Calculated properties

| formula | symmetry | functional | result |
|---|---|---|---|
| Ca2PdNbO6 | P21/m | HSE06 | sizes of the largest moments within atomic spheres (Pd) 0.58 μB; sizes of the largest moments within atomic spheres (O) 0.10 μB |
| CeTcMnSi2 | I-4m2 | r2SCAN | plasma frequency 2.27 eV; rms Fermi velocity 2.61 ×10⁵ m/s; resistivity times mean free path 28.4 ×10⁻¹⁶ Ω m²; spin polarisation of current -13 % |
| ordered Mg0.5Zn2.5Rh2 | C2/m | r2SCAN | reflectance (450 nm) 53 %; reflectance (550 nm) 59 %; reflectance (633 nm) 59 %; reflectance (650 nm) 59 % |
| Rh5GaSn2 | Pbam | r2SCAN | electrons per atom (filled shells, Sn 5s) 1.2; band centre from the Fermi level (filled shells, Sn 5s) -8.65 eV; electrons per atom (filled shells, Sn 5p) 2.4; band centre from the Fermi level (filled shells, Sn 5p) -4.43 eV |
| Mg2Rh4GaGe | P4/mmm | r2SCAN | unscreened plasma energy of free electrons 4.61 eV; least unscreened plasma energy over polarisations 4.50 eV; lowest plasmon 18.76 eV; sunlight absorbed by an opaque piece 46 %; daylight through a 10 nm film 26 %; width of hyperbolic range 0.00 eV |
| Zr3Ni4Si4 | Immm | r2SCAN | interband ε2 (0.5 eV) 57; interband ε2 (0.75 eV) 33; interband ε2 (1 eV) 30; interband ε2 (1.25 eV) 29; interband ε2 (1.5 eV) 27; interband ε2 (2 eV) 19 |
| NiAl | C2/m | r2SCAN | interband ε2 (3 eV) 12; interband ε2 (5 eV) 11 |
| Y4In | C2/m | r2SCAN | electrons per atom (filled shells, Y 4d) 2.0; band centre from the Fermi level (filled shells, Y 4d) -1.04 eV; electrons per atom (filled shells, In 5s) 1.2; band centre from the Fermi level (filled shells, In 5s) -5.60 eV; electrons per atom (filled shells, In 5p) 2.6; band centre from the Fermi level (filled shells, In 5p) -1.63 eV |